First-principles data

GGA-PBEsol run on ThGeO4 (I41/a), +1.5% biaxial strain in the (001) plane, other dimensions held finished: strain energy E_s = 7.609 meV/atom, average in-plane normal stress (+ tensile, − compressive) = 6.252 GPa
GFN1-xTB (tight binding) run on brookite titania (No. 61), biaxially strained by +1.6% in the (010) plane, cell otherwise fixed finished: strain energy E_s = 4.670 meV/atom, average in-plane normal stress (+ tensile, − compressive) = 4.685 GPa
MACE-MPA-0 (machine-learned potential) run on Cd5S2SeTe2 (R3m), +2% biaxial strain in the (0001) plane, other dimensions held finished: strain energy E_s = 6.945 meV/atom, average in-plane normal stress (+ tensile, − compressive) = 1.697 GPa
PET-OMat-S (machine-learned potential) run on SnSi3C2Ge2 (No. 8), uniaxially strained by -2% along [100] finished: strain energy E_s = 4.511 meV/atom, uniaxial stress (+ tensile, − compressive) = -4.233 GPa
MACE-MPA-0 (machine-learned potential) run on PtRhO4 (No. 65), ε = +1.5% along [010], all other strain components zero finished: strain energy E_s = 2.590 meV/atom, uniaxial stress (+ tensile, − compressive) = 4.800 GPa
r²SCAN run on Ti3Lu4O12 (No. 148), under biaxial strain of -3% in the (0001) plane finished: strain energy E_s = 28.06 meV/atom, average in-plane normal stress (+ tensile, − compressive) = -13.42 GPa
MEAM (force field) run on Cu (Fm-3m), +1.6% biaxial strain in the (001) plane finished: strain energy E_s = 2.158 meV/atom, average in-plane normal stress (+ tensile, − compressive) = 1.775 GPa
r²SCAN run on willemite-II silicon nitride, uniaxially strained by +1% along [111] finished: strain energy E_s = 1.590 meV/atom, uniaxial stress (+ tensile, − compressive) = 5.312 GPa
GGA-PBE run on Zn2STe (R3m), +2.25% uniaxial strain along [0001] finished: strain energy E_s = 3.169 meV/atom, uniaxial stress (+ tensile, − compressive) = 2.021 GPa
GGA-PBE run on AlGaIn2Sb4 (No. 42), under biaxial strain of -0.75% in the (001) plane finished: strain energy E_s = 0.636 meV/atom, average in-plane normal stress (+ tensile, − compressive) = -0.429 GPa
rigid-ion Morse (force field) run on geikielite (MgTiO3) (R-3), -3% uniaxial strain along [11-20] finished: strain energy E_s = 7.725 meV/atom, uniaxial stress (+ tensile, − compressive) = -7.693 GPa
SevenNet-0 (machine-learned potential) run on MnBi2Te4, sheet, +0.8% biaxial strain in its plane finished: strain energy E_s = 0.674 meV/atom, average in-plane stress (tensile positive) = 0.574 N/m
rev-vdW-DF2 run on ZB gallium(III) arsenide, under biaxial strain of +1% in the (001) plane finished: strain energy E_s = 1.482 meV/atom, average in-plane normal stress (+ tensile, − compressive) = 0.992 GPa
PBE+D3(BJ) run on GaIn3TeSe3 (No. 156), uniaxially strained by -1% along [11-20] finished: strain energy E_s = 0.606 meV/atom, uniaxial stress (+ tensile, − compressive) = -0.592 GPa
MACE-MPA-0 (machine-learned potential) run on orthorhombic tridymite (silicon dioxide) (No. 20), ε = +1% along [100], all other strain components zero finished: strain energy E_s = 0.347 meV/atom, uniaxial stress (+ tensile, − compressive) = 0.706 GPa
PET-OMat-S (machine-learned potential) run on SnSi3O8 (No. 65), biaxially strained by +2% in the (001) plane, cell otherwise fixed finished: strain energy E_s = 10.03 meV/atom, average in-plane normal stress (+ tensile, − compressive) = 8.195 GPa
PET-MAD-S 1.6+D3(BJ) (machine-learned potential) run on zinc-blende InAs (F-43m), +2% uniaxial strain along [111], other dimensions held finished: strain energy E_s = 3.479 meV/atom, uniaxial stress (+ tensile, − compressive) = 1.973 GPa
PET-OMat-S+D3(BJ) (machine-learned potential) run on WSSe, isolated sheet, uniaxial strain ε_xx = +2%, x ∥ shortest lattice vector finished: strain energy E_s = 4.326 meV/atom, uniaxial stress as force per unit width (positive for tension) = 2.268 N/m
PET-OMat-S (machine-learned potential) run on Ti2SiGe (Pmmm), +1.12% shear strain between [001] and [010] finished: strain energy E_s = 0.032 meV/atom, shear component of the stress tensor = -0.013 GPa
EAM (force field) run on CoCu3Al3 (R3m), +2.4% biaxial strain in the (0001) plane (remark: doubtful: it relaxed to a cell whose proportions differ from the given one's by over 8%) finished: strain energy E_s = 7.666 meV/atom, average in-plane normal stress (+ tensile, − compressive) = 3.618 GPa
MACE-MPA-0+D3(BJ) (machine-learned potential) run on 2H-tungsten diselenide (No. 194), under biaxial strain of -3% in the (0001) plane finished: strain energy E_s = 27.22 meV/atom, average in-plane normal stress (+ tensile, − compressive) = -7.418 GPa
GGA-PBEsol run on SnAsSe3, sheet, +1.2% uniaxial strain in its plane, at right angles to a shortest lattice vector finished: strain energy E_s = 0.313 meV/atom, uniaxial stress as force per unit width (positive for tension) = 0.224 N/m
GFN1-xTB (tight binding) run on Ge7Sn (No. 156), biaxially strained by +3% in the (0001) plane, cell otherwise fixed finished: strain energy E_s = 18.48 meV/atom, average in-plane normal stress (+ tensile, − compressive) = 3.689 GPa
PET-MAD-S 1.6+D3(BJ) (machine-learned potential) run on Mo2SeS3, isolated sheet, uniaxially strained by +1.6% along a shortest lattice vector, transverse dimensions unchanged finished: strain energy E_s = 2.926 meV/atom, uniaxial stress as force per unit width (positive for tension) = 1.935 N/m